Calculated properties

## tetragonal Al2B3N5 in I-4m2, ε_biax = +1% in the (100) plane
HSE06 hybrid DFT results
atomic volume: 7.6 Å³ per atom

## tetragonal HfZrV2Ge2 in I4mm
HSE06 hybrid DFT results
formation enthalpy: -0.77 eV/atom

## rhombohedral NaB2NbO6 in R-3
MACE-MPA-0 (machine-learned potential) results
formation enthalpy: -2.59 eV/atom

## hexagonal ScTiN in P-6m2
HSE06 hybrid DFT results
atomic volume: 13.8 Å³ per atom

## Ag2InBS4 in I-4, +2% biaxial strain in the (001) plane
r2SCAN meta-GGA results
unit-cell parameter a: 5.773 Å
unit-cell edge length c: 9.810 Å
calculated density: 4.771 g/cm³
⟨dNN⟩: 2.175 Å
shortest S nearest-neighbour distance: 1.944 Å
longest S bond length in the first coordination shell: 1.944 Å

## monoclinic MgAs2O6 in C2/m
HSE06 hybrid DFT results
theoretical direct gap Eg,dir: 4.854 eV
mh* (harmonic average over directions): 2.591 m_0
GH: 37.80 GPa
Hill Young's modulus EH: 91.48 GPa
Poisson's ratio (Hill): 0.210
longitudinal wave velocity of the polycrystalline aggregate: 5.094 km s⁻¹

## TaV2N in C2/m
r2SCAN meta-GGA results
N(E) within ~0.2 eV of EF: 0.506 states/eV per atom
⟨vF⟩: 3.431 10⁵ m/s
Drude plasma energy ħω_p averaged over directions: 4.058 eV
orientationally averaged ρλ figure of merit: 12.91 10⁻¹⁶ Ω m²

## orthorhombic MgSnPAs in I212121
DFT (PBEsol) results
compression modulus: 56 GPa